ScMg₃TiSb₄ (P6₃/mmc, no. 194) by r2SCAN+rVV10 → heat of formation -0.52 eV per atom
BaTiS₃ (barium titanium trisulfide) (P2₁/c, no. 14) by r2SCANh → net magnetization 0.00 μB per atom
Mn₂Rh₂S₅ (Pca2₁, no. 29) by r2SCAN+U → density 4.84 g cm⁻³, E_hull (compound itself excluded from the hull) 36 meV atom⁻¹
CuMoO₄ (cupric molybdate) (P2₁, no. 4) by r2SCAN+U → energy by which the lowest altermagnetic ordering is favored over its best non-AM competitor -2.0 meV per magnetic atom
HfAl₂Si (I4̄m2, no. 119) by the learned potential PET-MAD, at its own relaxed structure and not DFT's → equilibrium volume predicted by a machine-learned interatomic potential 16.12 Å^3/atom, MLIP formation energy (MLIP-relaxed structures) -0.387 eV per atom, MLIP energy above competing phases (MLIP-relaxed structures) 46 meV atom⁻¹
TiV₃O₈ (P1, no. 1) by r2SCAN+U → density 3.92 g cm⁻³, E_hull (compound itself excluded from the hull) 19 meV atom⁻¹
TaFeB (Pnma) by r²SCAN → heat of formation -0.56 eV per atom
TbInSiO5 (Imma) by r²SCAN (remark: 4f levels left out) → computed direct gap E_g^dir 3.86 eV
Cs₈AuIn₈Ga₃ (R3̄c, no. 167) by r2SCAN+rVV10 → G-modulus 8 GPa, elastic modulus (E) 21 GPa
FeNi3As8 (P2/m) by r²SCAN → volume per atom 16.1 Å^3/atom
La4SbO4I (P-1) by r²SCAN → electronic part of the relative permittivity at the r²SCAN level 6.77
Hf₄Zr₃N (P6₃22, no. 182) by r²SCAN → volume per atom 20.4 Å^3/atom